Relaxed structures from a DFT study of an ordered alloy with Mg on 1 of 16 Si sites in Si (Fd-3m); neutral Si15Mg cell of symmetry F-43m, in shear on (111) along [11-2]

They can include metastable forms, forms that only their symmetry keeps from distorting, and reference structures, such as a clean host or a free molecule. Many lattices were held, and may come from another functional.

The crystal with its guest (Si15Mg), relaxed in r2SCAN with the lattice free:
{"group": "F-43m", "cell": {"a": 11.003}, "sites": [["Mg", "4c", 0.25, 0.25, 0.25], ["Si", "4d", 0.25, 0.25, 0.75], ["Si", "16e", 0.1175, 0.1175, 0.3825], ["Si", "16e", 0.1254, 0.1254, 0.8746], ["Si", "24f", 0, 0, 0.2498]]}

The crystal with its guest (Si15Mg), relaxed in PBEsol with its shear strain held at 5.25% and its other strains free:
{"group": "Cm", "cell": {"a": 12.984, "b": 7.696, "c": 7.822, "beta": 125.83}, "sites": [["Mg", "2a", 0.0308, 0, 0.926], ["Si", "2a", 0.0047, 0, 0.4868], ["Si", "2a", 0.1089, 0.5, 0.8826], ["Si", "2a", 0.1096, 0, 0.3218], ["Si", "2a", 0.1213, 0.5, 0.3861], ["Si", "2a", 0.2001, 0, 0.8293], ["Si", "2a", 0.4858, 0, 0.0139], ["Si", "2a", 0.4966, 0, 0.5126], ["Si", "4b", 0.2408, 0.2428, 0.5096], ["Si", "4b", 0.2439, 0.2592, 0.0278], ["Si", "4b", 0.3619, 0.2555, 0.8837], ["Si", "4b", 0.3745, 0.2536, 0.3993]]}

The crystal with its guest (Si15Mg), relaxed in PBEsol with its shear strain held at 8.75% and its other strains free:
{"group": "Cm", "cell": {"a": 12.846, "b": 7.752, "c": 7.933, "beta": 126.79}, "sites": [["Mg", "2a", 0.4675, 0.5, 0.0693], ["Si", "2a", 0.0041, 0.5, 0.4893], ["Si", "2a", 0.0136, 0.5, 0.9854], ["Si", "2a", 0.2992, 0.5, 0.1702], ["Si", "2a", 0.3782, 0, 0.613], ["Si", "2a", 0.3896, 0.5, 0.6765], ["Si", "2a", 0.393, 0, 0.1209], ["Si", "2a", 0.4959, 0.5, 0.5168], ["Si", "4b", 0.1265, 0.2463, 0.603], ["Si", "4b", 0.1373, 0.245, 0.1139], ["Si", "4b", 0.2578, 0.2565, 0.4879], ["Si", "4b", 0.2579, 0.2415, 0.9745]]}

The crystal with its guest (Si15Mg), relaxed in PBEsol with its shear strain held at 12.25% and its other strains free:
{"group": "Cm", "cell": {"a": 12.726, "b": 7.801, "c": 8.046, "beta": 127.86}, "sites": [["Mg", "2a", 0.0358, 0, 0.9368], ["Si", "2a", 0.0034, 0, 0.4801], ["Si", "2a", 0.1049, 0.5, 0.8753], ["Si", "2a", 0.111, 0, 0.3258], ["Si", "2a", 0.1215, 0.5, 0.3871], ["Si", "2a", 0.2021, 0, 0.8304], ["Si", "2a", 0.4869, 0, 0.0149], ["Si", "2a", 0.4949, 0, 0.5086], ["Si", "4b", 0.2405, 0.2581, 0.023], ["Si", "4b", 0.2434, 0.2447, 0.5143], ["Si", "4b", 0.3637, 0.2555, 0.8885], ["Si", "4b", 0.3721, 0.2537, 0.3947]]}

The crystal with its guest (Si15Mg), relaxed in PBEsol with its shear strain held at 15.75% and its other strains free:
{"group": "Cm", "cell": {"a": 12.627, "b": 7.837, "c": 8.161, "beta": 129.03}, "sites": [["Mg", "2a", 0.4586, 0.5, 0.0553], ["Si", "2a", 0.0067, 0.5, 0.4941], ["Si", "2a", 0.0134, 0.5, 0.9855], ["Si", "2a", 0.2951, 0.5, 0.1676], ["Si", "2a", 0.3799, 0, 0.6135], ["Si", "2a", 0.389, 0.5, 0.672], ["Si", "2a", 0.3988, 0, 0.1298], ["Si", "2a", 0.497, 0.5, 0.5217], ["Si", "4b", 0.1299, 0.2459, 0.6079], ["Si", "4b", 0.1346, 0.2421, 0.1089], ["Si", "4b", 0.2555, 0.254, 0.4838], ["Si", "4b", 0.2607, 0.2412, 0.9796]]}

The crystal with its guest (Si15Mg), relaxed in PBEsol with its shear strain held at 22.75% and its other strains free:
{"group": "Cm", "cell": {"a": 12.458, "b": 7.903, "c": 8.376, "beta": 131.67}, "sites": [["Mg", "2a", 0.4258, 0.5, 0.0086], ["Si", "2a", 0.0192, 0.5, 0.5107], ["Si", "2a", 0.0259, 0.5, 0.9987], ["Si", "2a", 0.283, 0.5, 0.1497], ["Si", "2a", 0.3843, 0.5, 0.654], ["Si", "2a", 0.3912, 0, 0.6242], ["Si", "2a", 0.4183, 0, 0.1536], ["Si", "2a", 0.4931, 0.5, 0.5136], ["Si", "4b", 0.1255, 0.2225, 0.1015], ["Si", "4b", 0.1377, 0.2409, 0.6193], ["Si", "4b", 0.2527, 0.2462, 0.4811], ["Si", "4b", 0.2638, 0.2316, 0.9915]]}

The crystal with its guest (Si15Mg), relaxed in PBEsol with its shear strain held at 21% and its other strains free:
{"group": "Cm", "cell": {"a": 12.486, "b": 7.902, "c": 8.32, "beta": 130.95}, "sites": [["Mg", "2a", 0.4403, 0.5, 0.0296], ["Si", "2a", 0.014, 0.5, 0.5033], ["Si", "2a", 0.0208, 0.5, 0.9939], ["Si", "2a", 0.2858, 0.5, 0.1553], ["Si", "2a", 0.3865, 0.5, 0.6624], ["Si", "2a", 0.3876, 0, 0.6208], ["Si", "2a", 0.4097, 0, 0.1436], ["Si", "2a", 0.4937, 0.5, 0.5167], ["Si", "4b", 0.13, 0.2309, 0.1051], ["Si", "4b", 0.1339, 0.2427, 0.6135], ["Si", "4b", 0.2544, 0.249, 0.4827], ["Si", "4b", 0.2625, 0.2361, 0.9859]]}

The crystal with its guest (Si15Mg), relaxed in PBEsol with its shear strain held at 19.25% and its other strains free:
{"group": "Cm", "cell": {"a": 12.534, "b": 7.876, "c": 8.272, "beta": 130.26}, "sites": [["Mg", "2a", 0.449, 0.5, 0.0418], ["Si", "2a", 0.0102, 0.5, 0.4987], ["Si", "2a", 0.0165, 0.5, 0.989], ["Si", "2a", 0.2903, 0.5, 0.1619], ["Si", "2a", 0.3835, 0, 0.6167], ["Si", "2a", 0.3879, 0.5, 0.6673], ["Si", "2a", 0.4049, 0, 0.1376], ["Si", "2a", 0.4958, 0.5, 0.5205], ["Si", "4b", 0.1322, 0.2366, 0.1065], ["Si", "4b", 0.1324, 0.2444, 0.6112], ["Si", "4b", 0.2545, 0.2514, 0.4825], ["Si", "4b", 0.2618, 0.2388, 0.9831]]}
